DFT results

crystal	case	functional	theoretical band gap [eV]
Fe₄YGe₂	(100) film, ca. 7 Å thick, outermost germanium exchanged for tin	HSE06	0.00